Simulation summary

When Ca3SSe2 [P3m1] is calculated with RPBE, the calculated band gap Eg is 2.2 eV.
When HgCa2Sb [Fm-3m, no. 225] (+2% equibiaxial strain in (111)) is calculated with PBEsol, the calculated band gap Eg is 0.0 eV.
We ran PBEsol+D3(BJ) on SnSi4C5 [Cm] and found that its calculated band gap Eg is 0.9 eV.
We ran HSE06 on Ga5AlN6 [P3m1] and found that its calculated band gap Eg is 3.5 eV.
When SnCd5S2Se4 [P3m1, no. 156] (using the Cd5ZnS2Se4 cell parameters) is calculated with PBE0@PBE, the calculated band gap Eg is 1.7 eV.
When GeSi5 [I-4m2, no. 119] (-1.5% equibiaxial strain in (001)) is calculated with r²SCAN, the calculated band gap Eg is 0.6 eV.
When SnLi2Pb [Fm-3m, no. 225] (applied [110]–[001] shear of +4.5%) is calculated with PBE0, the calculated band gap Eg is 0.0 eV.
When lithium hydride [Fm-3m, no. 225] is calculated with GW (G0W0@PBE), the calculated band gap Eg is 4.8 eV.
When MnC2O6 [P2_1/c, no. 14] (in the ferromagnetic phase) is calculated with PBE+D3(BJ), the calculated band gap Eg is 1.7 eV.
We ran LDA on HfVTiO6 [P3m1] (at 10 GPa) and found that its calculated band gap Eg is 0.0 eV.
Experiment gives unstrained ZrO2 (phase not stated) a band gap of 5.6 eV (nominal reported gap). We ran HSE06@PBE on anatase-type ZrO2 [I41/amd] (+3% uniaxial strain along [001], other dimensions held) and found that its calculated band gap Eg is 5.9 eV.
We ran PW91 on GeC [Cm] and found that its calculated band gap Eg is 0.0 eV.